First-principles data

Task: estimate the GAM result for Fe at the Cd position in chalcopyrite CdSnAs2 (1 in 8).
Answer: net magnetic moment of the simulation cell (spin only) 4.073 Bohr magnetons and maximum local spin moment 3.250 Bohr magnetons

Q: What does PBEsol give for a sheet of In4Se3S (remark: doubtful)?
A: The E_vac − E_VBM is 6.1 eV.

Q: What does r2SCAN give for V2CGe [R3m]?
A: The lattice parameter along the a axis is 2.968 Å and the lattice constant c is 18.39 Å.

Q: What does r2SCAN give for TmVO4 [I41/a] (remark: doubtful: it includes the strain energy of another functional's geometry)?
A: The heat of formation is -3.2 eV per atom.

Q: What does PET-MAD-S 1.6 (machine-learned potential) give for the Fr2VOF5(100) surface [I4mm] (9.5 Å film)?
A: The surface formation energy is 0.2 J m⁻².

Q: What does LDA give for the BiInO3(11-20) surface [R3c] (11.7 Å film) (remark: doubtful: it includes the strain energy of another functional's geometry)?
A: The surface formation energy is 1.2 J m⁻².

Task: estimate the PET-OMat-S (machine-learned potential) result for Au at the Cu position in stannite Cu2HgSnSe4 [I-42m] (1 in 8).
Answer: substitution energy E_sub 0.6 eV

Q: What does r2SCAN give for Co substituting for Fe (site 4 of 5) in MnFe5Ni [R3m] (5% Co)?
A: The lattice parameter along the a axis is 2.573 Å, the lattice constant c is 44.33 Å, the average of the 12 shortest interatomic distances from the doping site is 2.580 Å and the per-atom volume change ΔV/V0 is 1.409 %.

Q: What does PBEsol give for a neutral O-site vacancy (site 1 of 2) in ScInO3 [R3] (40-atom cell, from the pure elements)?
A: The defect formation energy is 5.0 eV.

Q: What does r2SCAN give for Fe at the Ni position (site 1 of 2) in Ni3Se4O10Cl2 [C2/m] (11.1% Fe) (remark: not the ground state)?
A: The theoretical ε(lowest unoccupied) − ε(highest occupied) is 0.755 eV.

Q: What does PBEsol give for the La3IrSn3Ge2(10-10) surface [P-62m] (19.8 Å film) (remark: doubtful: the cells may differ in a second way, such as a distortion that only some of them made, so their differences needn't come from the stated change)?
A: The surface formation energy is 0.7 J m⁻².

Task: estimate the HSE06 result for In at the Sb position in famatinite-type Cu3SbSe4 (1 in 4).
Answer: substitution energy E_sub -0.4 eV

Task: estimate the r2SCAN+D3(BJ) result for a neutral C interstitial in CaCO3 [P-1] (30-atom cell, from the pure elements).
Answer: defect formation energy 4.1 eV

Task: estimate the r2SCAN result for Ti at the Nb position in Cs5Nb2S4Cl9 [Immm] (1 in 4).
Answer: substitution energy E_sub -0.4 eV

Task: estimate the PBEsol result for Fe at the Pd position in a sheet of PdGeS3 (1 in 4) (remark: doubtful: the moment doesn't fit the electron count, so bands are partly filled on this k-mesh).
Answer: net magnetic moment of the simulation cell (spin only) 1.881 Bohr magnetons and maximum local spin moment 1.681 Bohr magnetons

Task: estimate the PET-MAD-S 1.6 (machine-learned potential) result for the Zr2Pt2Ga(100) surface [C2/c] (17.7 Å film).
Answer: surface formation energy 2.0 J m⁻²